Calculated properties

compound, case, functional, remark, forward intrinsic coercive field (maximum-slope estimate from the switching path) [MV/cm], "backward-switching intrinsic E_c, from the steepest gradient of the energy–polarization path [MV/cm]"
polar orthorhombic (Pca21) HfO2 with Ca on 3.12% of the cation sites and compensating vacancies on 1.56% of the O sites, "(111) film at +2% biaxial strain, one quasi-random Hf31CaO63 cell, uniform polarization reversal through the tetragonal structure", DFT-PBEsol, "the same calculation in r2SCAN+rVV10 missed its lab check; the tetragonal structure is no minimum here, so the path may pass by others; real films switch at far lower fields", 11.8, 8.4
"GaN (wurtzite), Sr content 8.33% and Zr content 8.33% of cation sites", "stress-free, one quasi-random Ga40Sr4Zr4N48 cell, uniform polarization reversal through the layered hexagonal structure", DFT-PBEsol, the same calculation in r2SCAN+rVV10 missed its lab check; real films switch at far lower fields, 32.3, 28.8
wurtzite Al0.75Sc0.25N with Zn on 8.33% of the cation sites and O on 8.33% of the anion sites, "stress-free, one quasi-random Al32Sc12Zn4N44O4 cell, uniform polarization reversal through the layered hexagonal structure", DFT (r2SCAN), the same calculation in r2SCAN+rVV10 missed its lab check; real films switch at far lower fields, 18.7, 17.5
polar orthorhombic Hf0.5Zr0.5O2 (space group 29) with cation-site Ca at 3.12% and compensating O vacancies on 1.56% of the O sublattice, "(111) film at -1% biaxial strain, one quasi-random Zr16Hf15CaO63 cell, uniform polarization reversal with oxygen crossing the cation planes, through Pbcm", DFT-PBEsol, the same calculation in r2SCAN+rVV10 missed its lab check; real films switch at far lower fields, 18.3, 17.5